DFT results

A fluorine interstitial defect (F_i) in titanium disilicide (#63) (a further low-energy site, F surrounded by 1 Si and 2 Ti, offset 1.18 Å from the closest undisplaced Si position) was studied in RPBE on rescaled r2SCAN geometries (remark: not checked against measurements), where its relative energy (above r2SCAN's most stable site, which has F next to 1 Si and 2 Ti; without zero-point energy) equals 0.04 eV.
A nitrogen interstitial defect (N_i) in nickel monoaluminide (#221) (a further low-energy site, N surrounded by 2 Al and 4 Ni, offset 1.43 Å from the closest undisplaced Al position) was studied in r2SCAN+rVV10 on rescaled r2SCAN geometries (remark: not checked against measurements), where its relative energy (above r2SCAN's most stable site, which has N next to 2 Ni and 4 Al; without zero-point energy) equals 0.10 eV.
A hydrogen interstitial defect (H_i) in iridium (#225) (additional low-lying site, H in 4-fold Ir coordination, offset by 1.67 Å from the nearest unrelaxed Ir position) was studied in r2SCAN (remark: not checked against measurements), where its relative energy (above r2SCAN's most stable site, which has H next to 6 Ir; without zero-point energy) equals 0.18 eV.
A hydrogen interstitial defect (H_i) in diniobium nitride (#162) (a further low-energy site, H surrounded by 6 Nb and 2 N, offset 2.17 Å from the closest undisplaced Nb position) was studied in r2SCAN (remark: not checked against measurements), where its relative energy (above r2SCAN's most stable site, which has H next to 6 Nb and 2 N; without zero-point energy) equals 0.03 eV.
Within r2SCAN+rVV10 on rescaled r2SCAN geometries, an oxygen interstitial defect (O_i) in palladium silicide (#189) (additional low-lying site, O in 2-fold Si coordination, offset by 1.75 Å from the nearest unrelaxed Si position) (remark: not checked against measurements) is found to have a relative energy (above r2SCAN's most stable site, which has O next to 2 Si, host Si displaced off the lattice sites; without zero-point energy) of 0.08 eV.
A carbon interstitial defect (C_i) in dititanium nitride (#136) (another low-energy configuration, substitutional C on the N sublattice with the ejected N left off-lattice, C with 6 Ti and 1 N neighbors and 0.13 Å from the closest N site of the perfect crystal) was studied in r2SCAN (remark: not checked against measurements; the lowest interstitial has a host atom off its site, which may take a high barrier to reach), where its relative energy (above r2SCAN's most stable site, which has C next to 6 Ti, host N displaced off the lattice sites; without zero-point energy) equals 0.05 eV.
Within PBEsol on rescaled r2SCAN geometries, a hydrogen interstitial defect (H_i) in Ti2AlC (#194) (a further low-energy site, H surrounded by 3 Al and 2 Ti, offset 1.76 Å from the closest undisplaced Al position) (remark: not checked against measurements) is found to have a relative energy (above r2SCAN's most stable site, which has H next to 1 Al and 3 Ti; without zero-point energy) of 0.23 eV.
A hydrogen interstitial defect (H_i) in vanadium aluminum carbide (#194) (another low-lying interstitial site, hydrogen adjacent to 1 aluminum and 3 vanadium atoms, 1.53 Å from the nearest aluminum position in the perfect crystal) was studied in r2SCAN+rVV10 on rescaled r2SCAN geometries (remark: not checked against measurements), where its relative energy (above r2SCAN's most stable site, which has H next to 3 V and 3 Al and 1 C; without zero-point energy) equals 0.08 eV.